{"formula": "ordered Mg₀.₂₅Zn₀.₇₅Se", "sg": "R3m", "xc": "PBEsol", "remark": "without LO-TO splitting", "highest zone-center phonon [cm⁻¹]": 317}